Simulation summary

According to r2SCAN, Cu3VSe4 (copper vanadium selenide) (P-43m) (temperature: 600, carriers: electrons, doping: 19) has an electron drift mobility along the second-best axis at T = 600 K from AMSET of 10 cm²/Vs, a Fröhlich scattering fraction for electrons in the impurity-free crystal at 600 K of 71 %, a polar optical phonon scattering rate of electrons in the pure crystal at 600 K of 46.3 per ps, a μ_n from AMSET at 600 K and 10¹⁹ electrons/cm³ of 6 cm²/Vs, an n-type electrical conductivity from AMSET at a carrier density of 10¹⁹ cm⁻³ and T = 600 K of 10 S/cm and a peak n-type thermoelectric power factor S²σ at 600 K along the most favorable axis, from AMSET of 13.3 μW/(cm K²).